First-principles data

ordered W₀.₅Mo₀.₅S₂ (space group P6̄m2) (biaxially strained by +3% in the (0001) plane, cell otherwise fixed) was studied in r2SCAN meta-GGA, where its calculated minimum vertical band gap equals 1.341 eV. In the lab, unstrained W0.5Mo0.5S2 (alloy, P63/mmc) shows a smallest direct gap of 1.86 eV (300 K, A exciton transition energy, exciton binding not added).

Within HSE06@PBE, BaHg2Si2S7 (space group Pc) is found to have a calculated minimum vertical band gap of 2.923 eV.